{"compound": "SiSeS", "system": "sheet", "method": "DFT (PBE)", "E_vac − E_CBM [eV]": 3.2}
{"compound": "HfZrSnS6", "space_group": "P3m1", "system": "neutral Sn interstitial, 36-atom cell", "method": "vdW-DF-cx", "theoretical widest gap in the density of states around EF [eV]": 0.273, "theoretical energy gap between occupied and unoccupied states [eV]": 0.000}
{"compound": "Pt2NiAgAl4", "space_group": "Amm2", "method": "r2SCAN meta-GGA", "theoretical VBM–CBM gap [eV]": 0.0}
{"compound": "Ti2SiGe", "space_group": "C2/m", "method": "DFT (PBE)", "unit-cell edge length a [Å]": 8.446, "b-axis lattice constant [Å]": 3.670, "unit-cell edge length c [Å]": 4.465}